First-principles data

* tetragonal Ca2LaAg (space group P4mm, no. 99): DFT (r2SCAN) elastic modulus c11 48.9 GPa, elastic modulus c12 14.0 GPa, elastic modulus c13 18.6 GPa, elastic modulus c33 35.0 GPa, elastic modulus c44 17.5 GPa, elastic modulus c66 13.0 GPa
* MgCrP2O7 (space group C2): r2SCAN+U shifted to the HSE06 gap photon energy at which the direct absorption coefficient reaches 1 μm⁻¹ 4.32 eV, calculated absorption threshold measured from the band-gap energy 0.18 eV, photon energy at which the direct absorption coefficient reaches 10 μm⁻¹ 8.25 eV, α_direct at λ = 589 nm 0.00 per μm, ideal solar cell efficiency for a 0.5 μm thick absorber with direct absorption only 0.0 %
* tetragonal Y2Ni4AgGe3 (space group P-4m2, no. 115): DFT (r2SCAN) unscreened Drude plasma energy 4.36 eV, minimum unscreened ħω_p over polarizations 3.90 eV, ħω of the lowest plasmon 15.15 eV, plasmonic figure of merit −ε′/ε″ at 633 nm 0.27, total solar absorptance of an opaque surface 41 %, daylight transmittance of a 10 nm film 34 %
* orthorhombic C12H8Br2CoN4 (space group Pnnm, no. 58): hybrid DFT (HSE06) calculated lowest direct bandgap 3.01 eV
* La2Ir2In (space group P4/mbm): DFT (r2SCAN) ε_2 at 3 eV excluding the intraband (Drude) term 15, ε_2 at 5 eV excluding the intraband (Drude) term 6.8
* orthorhombic Pb3ZrF10 (space group Cmcm, no. 63): DFT (r2SCAN) density of states effective mass for electrons 1.8 m₀, effective density of states for electrons at room temperature 6.1e+19 cm⁻³, energy separation to the next conduction band 0.25 eV, effective mass of holes 8.7 m₀, valence band DOS mass 14 m₀, effective valence band density of states (300 K) 1.3e+21 cm⁻³
* monoclinic BaPdAuSb2 (space group P2_1/m, no. 11): r2SCAN+rVV10 occupation n_5p per Ba atom 6.0, band center ε_5p − E_F of occupied Ba states -13.55 eV, occupation n_4d per Pd atom 9.4, band center ε_4d − E_F of occupied Pd states -3.39 eV, occupation n_5d per Au atom 9.7, band center ε_5d − E_F of occupied Au states -4.65 eV
* tetragonal MgNi3Zn4 (space group P4/mmm, no. 123): DFT (r2SCAN) size of the Zn NMR quadrupolar coupling C_Q 3.64 MHz, max. NQR freq. (Zn) 0.993 MHz
* tetragonal Hf4MnSb2 (space group I4/mcm, no. 140): DFT (r2SCAN) atomic volume 22 Å³ per atom
* Cs2TlAgBr4 (space group Cmcm): r2SCAN+rVV10 atomic volume 37 Å³ per atom
* A15 niobium stannide: DFT (r2SCAN) density ρ 8.85 g/cm³; vs experiment: density = 8.92 g/cm³ (Cr3Si type, from X-ray cell, X-ray density)
* rhombohedral Y8AsTe4S3 (space group R-3m, no. 166): r2SCAN+rVV10 calculated band gap E_g 0.0 eV
* monoclinic KLa(CO3)2 (space group C2/c, no. 15): DFT (r2SCAN) shortest C–O bond length 1.27 Å, shortest La–O bond length 2.42 Å, shortest K–O bond length 2.84 Å
* tetragonal Rb2K2OI2 (space group I4/mmm, no. 139): r2SCAN+rVV10 main component V_zz of the EFG tensor at Rb -8.08 ×10²¹ V/m², Rb quadrupolar asymmetry parameter η_Q 0.00, size of the Rb NMR quadrupolar coupling C_Q 26.1 MHz, max. NQR freq. (Rb) 13.0 MHz, main component V_zz of the EFG tensor at K -8.11 ×10²¹ V/m², K quadrupolar asymmetry parameter η_Q 0.08
* orthorhombic TaNbMo (space group Fmm2, no. 42): DFT (r2SCAN) Ta 5d partial density of states at the Fermi level per eV per Ta atom 0.83, Nb 4d partial density of states at the Fermi level per eV per Nb atom 0.79, Mo 4d partial density of states at the Fermi level per eV per Mo atom 0.53
* tetragonal Y4Au5In (space group P4/mmm, no. 123): DFT (r2SCAN) N(E_F) with SOC 0.54 per eV per atom
* monoclinic TlSnIF2 (space group P2_1/m, no. 11): r2SCAN+rVV10 shifted to the HSE06 gap refractive index for 589 nm light polarised parallel to the b-axis 2.22, refractive index at 589 nm at 42° to the c axis 2.30, n (λ = 589 nm, E at 30° to a) 2.47
* SrAg3Ge (space group I4mm): DFT (r2SCAN) ε_2 at 0.5 eV excluding the intraband (Drude) term 21, ε_2 at 0.75 eV excluding the intraband (Drude) term 27, ε_2 at 1 eV excluding the intraband (Drude) term 22, ε_2 at 1.25 eV excluding the intraband (Drude) term 18, ε_2 at 1.5 eV excluding the intraband (Drude) term 16, ε_2 at 2 eV excluding the intraband (Drude) term 21
* cubic Cr3RuN (space group Pm-3m, no. 221): DFT (r2SCAN) ε_2 at 0.5 eV excluding the intraband (Drude) term 69, ε_2 at 0.75 eV excluding the intraband (Drude) term 48, ε_2 at 1 eV excluding the intraband (Drude) term 50, ε_2 at 1.25 eV excluding the intraband (Drude) term 46, ε_2 at 1.5 eV excluding the intraband (Drude) term 41, ε_2 at 2 eV excluding the intraband (Drude) term 30
* cubic Ca6Ag16N (space group Im-3m, no. 229): DFT (r2SCAN) Ca 3d partial density of states at the Fermi level per eV per Ca atom 0.26, Ag 4d partial density of states at the Fermi level per eV per Ag atom 0.035, N 2p partial density of states at the Fermi level per eV per N atom 0.13
* trigonal Cs2LaGdS4 (space group P-3m1, no. 164): r2SCAN+rVV10 shortest Gd–S bond length 2.82 Å, shortest La–S bond length 2.89 Å, shortest Cs–S bond length 3.49 Å
* orthorhombic YPdAl2 (space group Cmcm, no. 63): DFT (r2SCAN) CIELAB lightness L* 79, colour parameter a* 2, colour coordinate b* 1, chroma in the CIE L*a*b* colour space 2
* monoclinic AgBi4S7 (space group Cm, no. 8): r2SCAN+rVV10 average atomic basin volume of silver from Bader analysis 17.6 Å3, average atomic basin volume of bismuth from Bader analysis 22.3 Å3, average atomic basin volume of sulfur from Bader analysis 26.7 Å3
* rhombohedral K3Tl3CoO8 (space group R-3m, no. 166): DFT (r2SCAN) density of states effective mass for electrons 0.50 m₀, effective density of states for electrons at room temperature 9e+18 cm⁻³, separation between the lowest conduction band and the next one of the same spin 1.38 eV, ΔE from CBM to opposite-spin CBM 0.98 eV, effective mass of holes 2.6 m₀, valence band DOS mass 2.7 m₀